Q: What does HSE06 on r2SCAN geometries give for a Ga atom (bonded to 4 O at 1.82 to 1.85 Å) in amorphous InGaZnO4 with a low mass density of 5.24 g cm⁻³ (quenched structure 2, no defects) (remark: such values missed their lab check; a learned potential made the glass)?
A: The ⁷¹Ga quadrupole coupling constant (C_Q) is -6.4 MHz.